DFT (PBE) gives Ga4PAs3 (P3m1) a harmonic average of the effective mass of holes over crystal directions of 0.086 m0.